DFT results

1. Sr-Au compound Sr₅Au₄ (P2₁/c, #14): r2SCAN, from the optical spectrum plasma energy of the free electrons 2.52 eV
2. BrPZn₂ (Pna2₁, #33): r2SCAN, static, by perturbation theory powder's static d 13.97 pm/V, static d for like polarisations in the best direction 27.19 pm/V
3. scandium zirconium nitride (ScZrN₂) (P4/mmm, #123): PBEsol energy of formation -2.05 eV/atom
4. Co-Be-Al compound CoBeAl (I4mm, #107): r2SCAN (remark: the magnetic order is undecided) largest atomic moment 0.47 μB, magnetisation 0.13 T, size of the spin polarisation at Fermi level 47 %, lead of parallel spins over the best other order 1 meV per magnetic atom
5. Ba-Zn-Bi compound BaZn₂Bi₂ (I4/mmm, #139): r2SCAN energy of formation -0.45 eV/atom
6. NaLiTa2O6 (P42/nmc): r2SCAN volume 11.0 Å³/atom
7. OSSc₂ (R3̄m, #166): r2SCAN density 4.03 g/cm³, energy above competing phases 162 meV/atom, cohesive energy 5.97 eV/atom, states at Fermi level 0.13 per eV per atom
8. Nb-Sn compound Nb₂Sn (Pnma, #62), element: Sn: a learned potential, harmonic, on a structure that the potential relaxed and DFT didn't lowest optical phonon at Γ (negative if imaginary) by a learned potential 91 cm⁻¹, highest phonon at Γ without the LO shift by a learned potential 234 cm⁻¹, lowest phonon among the waves that double the cell (negative if imaginary) by a learned potential 50 cm⁻¹, most imaginary phonon (negative, or 0 if there is none) by a learned potential 0 cm⁻¹, top of the phonon spectrum by a learned potential 244 cm⁻¹, mean phonon frequency by a learned potential 167 cm⁻¹
9. Th2PaPt4 (P-1): r2SCAN calculated band gap 0.00 eV
10. HI₂Rb (I4/mcm, #140): r2SCAN+rVV10 bulk modulus 12 GPa
11. Ge₂Li₂Te₃ (R3̄m, #166): r2SCAN+rVV10 net moment 0.00 μB/atom
12. B2 nickel beryllide: PBEsol net moment 0.00 μB/atom